DFT results

Nb1 S3 Se5 W3 (Cm), neutral missing W atom (site 1 of 3), 24-atom cell, from the pure elements by rMS-RPBEl (remark: doubtful: it includes the strain energy of another functional's geometry) => formation energy 4.94 eV
Cd1 Mg1 Se3 Zn1 (P3m1) by DFT-PBEsol => hole mass (harmonic mean over directions) 0.281 m_e, shear modulus (Hill average) 17.91 GPa, Young's modulus (Hill average) 48.31 GPa, elastic constant C11 81.79 GPa, elastic constant C12 40.54 GPa
N1 Ta1 V1 (P3m1), neutral missing vanadium atom, 27-atom cell, from the pure elements by optB88-vdW (remark: doubtful: it includes the strain energy of another functional's geometry) => formation energy 2.60 eV
iron(II) niobate (C2/m), (001)-oriented surface, 6.0 Å film by r2SCAN+rVV10 => ionization potential 3.60 eV
Nb5 Ta2 (C2/m), neutral missing Ta atom, 28-atom cell, Nb-rich by DFT-PBEsol => formation energy 3.13 eV
Al2 Ga3 N4 P1 (Cm), Sn substitutional on Ga (next to 4 N), 1 in 9 by DFT-r2SCAN => substitution energy 2.86 eV
Cu8 Ru1 (C2/m) by DFT-HSE06 (remark: doubtful: a missing or small moment may come from starting with too little spin, or none) => density of states within about 0.4 eV of the Fermi level 0.428 states/eV per atom
Ag1 Au1 Ga2 Mg2 Zr1 (P2/m) by vdW-DF3-opt2 (remark: doubtful: it includes the strain energy of another functional's geometry) => formation energy -0.36 eV per atom
Cs1 H4 Pd1 Rb1 (I-4m2) by AM05 => volume 23.4 Å³ per atom
Ga3 Ge2 Mg3 Pt1 (P-62m), As substitutional on Ge, 16.7% As by GAM (remark: doubtful) => density of states within about 0.4 eV of the Fermi level 0.283 states/eV per atom
Al1 Co2 Ru1 (Fm-3m), (110)-oriented surface, 8.2 Å film by DFT-HSE06 (remark: doubtful) => work function 4.88 eV
As1 Cu1 Pd6 (C2/m), Zn substitutional on Cu, 1 in 4 by BEEF-vdW (remark: doubtful: it includes the strain energy of another functional's geometry) => substitution energy -0.66 eV
Hf2 Se8 Ti1 Zr1 (P2), 2D form, 1 layer by SOGGA => theoretical smallest direct gap 0.165 eV
IrNi2Ge2Si (P4mm) by vdW-DF-cx => volume 13.8 Å³ per atom
Cr1 Ru5 Si4 (P4/mmm) by DFT-PBEsol (remark: not the ground state) => theoretical band gap 0.00 eV
C5 Hf1 Zr4 (I4/mmm), (110)-oriented surface, 9.3 Å film by r2SCAN+SOC (remark: doubtful: it includes the strain energy of another functional's geometry) => surface energy 1.77 J/m²